second intermediate in the aqueous cleavage of the Si-Si bond of SiH(OH)2-SiH3 (a cluster model of silicon) by HF2⁻ with NH4⁺, 3 further explicit waters, etchant at 1 mol/L, its parts already together, associative path; at this point: with the bond broken and a new group on the center by ωB97M-V/SMD//B3LYP-D4 → intrinsic atomic orbital charge on the central Si 1.72 e, intrinsic atomic orbital charge on the leaving Si -0.20 e, Si-F Wiberg bond order (new bond) 0.61